Calculated properties

| compound | symmetry | case | functional | result |
|---|---|---|---|---|
| Co3Fe4Mn | Pmmm | on the lattice of Fe4Pt3Mn | r2SCAN meta-GGA | mean density of states in a window of roughly ±0.2 eV centred on E_F 0.940 states/eV per atom; spin polarization P close to the Fermi level -71.32 %; maximum site-projected spin moment 3.873 μB |
| Ga6AlN3Sb4 | R3m | - | DFT (PBEsol) | mean density of states in a window of roughly ±0.4 eV centred on E_F 0.270 states/eV per atom |
| NO2SiY | Imma | - | SevenNet-l3i5 (machine-learned potential) | enthalpy of formation -2.3 eV per atom |
| Al5Cu3NiPt | Cm | - | DFT (PBEsol) | mean density of states in a window of roughly ±0.2 eV centred on E_F 0.289 states/eV per atom |
| CuGaMgTe3 | Cm | - | N12 | computed energy band gap 0.4 eV |
| Mg12Zn2In3Ga | P-6 | +3% biaxial strain in the (10-10) plane, other dimensions held | HSE06 hybrid DFT | mean density of states in a window of roughly ±0.4 eV centred on E_F 0.359 states/eV per atom; elastic strain energy 11.85 meV/atom; mean in-plane stress (negative in compression) 2.620 GPa |
| CoLa | P63/mmc | -0.5% biaxial strain in the (0001) plane | MACE-MPA-0 (machine-learned potential) | volume 22 Å3/atom |
| YSc4GaN6 | P3m1 | - | r2SCAN meta-GGA | Debye temperature from elastic constants 723.5 K |
| Al2Ni | Fm-3m | on the lattice of PdAl2 | HSEsol | mean density of states in a window of roughly ±0.2 eV centred on E_F 0.364 states/eV per atom; maximum site-projected spin moment 0.000 μB |
| C4HfSi3 | Amm2 | Amm2 order | GFN1-xTB (tight binding) | volume 12 Å3/atom |
| bismuth selenide iodide (BiSeI) | P21/m | +1% biaxial strain in the (100) plane, other dimensions held | mBEEF | harmonic average of the effective mass of holes over crystal directions 2.058 m_e |
| BaIn2SnO6 | R-3 | - | DFT (PBEsol) | conduction-band effective mass 0.34 m_e |
| Cd2FeHgTe4 | Pmm2 | - | HSE06 hybrid DFT | net magnetization 0.0 μB per atom |
| CdMg7S6Se2 | P3m1 | - | PET-MAD-S 1.6 (machine-learned potential) | enthalpy of formation -1.5 eV per atom |
| CoV8 | I4/mmm | - | PET-OMat-S (machine-learned potential) | enthalpy of formation -0.1 eV per atom |
| Co4LaSn2Y2 | C2/m | - | r2SCAN meta-GGA | average Sn-site bond length (5 nearest neighbors) 2.638 Å |